Calculated properties

When the neutral V_As defect in Nb4AlC2As in P-6m2, No. 187 (32-atom host supercell) is calculated with r²SCAN, the mean outward shift of the defect site's first shell of neighbours is -0.006 Å and the largest shift of a host atom is 0.063 Å. When the neutral V_Y defect in SrYGa in P4/nmm, No. 129 (24-atom host supercell) is calculated with r²SCAN, the mean outward shift of the defect site's first shell of neighbours is 0.104 Å and the largest shift of a host atom is 0.201 Å. We ran r²SCAN on a neutral In-on-Ga antisite (site 3 of 3) in InGa6As7 in I-4m2 (28-atom cell) and found that its mean outward shift of the defect site's first shell of neighbours is 0.129 Å and its largest shift of a host atom is 0.131 Å. We ran r²SCAN on the neutral V_Tl defect (next to 4 Br, 2 I and 1 Tl) in Tl5Br3I2 in C2/m, No. 12 (30-atom host supercell) and found that its mean outward shift of the defect site's first shell of neighbours is 0.043 Å and its largest shift of a host atom is 0.188 Å. When the neutral V_Si defect (site 2 of 7) in TiSi7C8 in Cm, No. 8 (32-atom host supercell) is calculated with r²SCAN (remark: doubtful: the cell, or its vacuum, may be too small for this result), the mean outward shift of the defect site's first shell of neighbours is 0.609 Å and the largest shift of a host atom is 1.173 Å. We ran r²SCAN on the neutral In_Na defect (site 1 of 2) in Na2InBiI6 in R3, No. 146 (40-atom host supercell) and found that its mean outward shift of the defect site's first shell of neighbours is 0.210 Å and its largest shift of a host atom is 0.341 Å. We ran r²SCAN on the neutral V_Zn defect (next to 2 Co and 8 Zn) in MgCoZn11 in P-1, No. 2 (26-atom host supercell) and found that its mean outward shift of the defect site's first shell of neighbours is -0.108 Å and its largest shift of a host atom is 0.183 Å. We ran r²SCAN on the neutral V_Mg defect (site 1 of 3) in CaMg6ZnO8 in P4/mmm, No. 123 (32-atom host supercell) and found that its mean outward shift of the defect site's first shell of neighbours is 0.097 Å and its largest shift of a host atom is 0.105 Å. When the neutral Au_Sn defect (site 3 of 4) in Au7CuSn8 in P-3m1, No. 164 (48-atom host supercell) is calculated with r²SCAN, the mean outward shift of the defect site's first shell of neighbours is -0.015 Å and the largest shift of a host atom is 0.058 Å. We ran r²SCAN on the neutral V_N defect in Hf6N2O in P-31m, No. 162 (27-atom host supercell) and found that its mean outward shift of the defect site's first shell of neighbours is 0.058 Å and its largest shift of a host atom is 0.061 Å. When the neutral V_Ca defect (3-fold site) in SrCa4Ag2 in P2_1/m, No. 11 (28-atom host supercell) is calculated with r²SCAN (remark: doubtful: the result may have an error that comes from the set-up or the analysis), the mean outward shift of the defect site's first shell of neighbours is 0.152 Å. When the neutral V_As defect in NaScAs2O7 in C2, No. 5 (33-atom host supercell) is calculated with HSE06, the mean outward shift of the defect site's first shell of neighbours is -0.324 Å and the largest shift of a host atom is 1.081 Å. When the neutral In_As defect (next to 4 In) in In7GaP6As2 in Pm, No. 6 (32-atom host supercell) is calculated with r²SCAN, the mean outward shift of the defect site's first shell of neighbours is 0.111 Å and the largest shift of a host atom is 0.170 Å. When the neutral V_Hf defect in HfZrCGe in P-6m2, No. 187 (32-atom host supercell) is calculated with r²SCAN, the mean outward shift of the defect site's first shell of neighbours is 0.137 Å and the largest shift of a host atom is 0.138 Å. We ran r²SCAN on the neutral Ti_Mg defect in MgTiFe4 in F-43m, No. 216 (24-atom host supercell) (remark: doubtful) and found that its mean outward shift of the defect site's first shell of neighbours is -0.007 Å and its largest shift of a host atom is 0.011 Å. When the neutral V_Si defect (site 2 of 6) in Si5C in P-4m2, No. 115 (48-atom host supercell) is calculated with r²SCAN, the mean outward shift of the defect site's first shell of neighbours is -0.331 Å and the largest shift of a host atom is 0.371 Å.